According to r2SCAN+U, CoCuF₆Ga in P3̄1c (remark: elastically unstable) has a density of 4.71 g cm⁻³.
According to r2SCAN+rVV10, Bi₃Cs₃Se₈U in R3̄m has a density of 5.95 g cm⁻³.
According to r2SCAN+U, Co₃O₈U₂ in Pnnm has a density of 7.99 g cm⁻³.
At the DFT (r2SCAN) level, Ir₅LaP₂ in Immm shows a density of 15.1 g cm⁻³.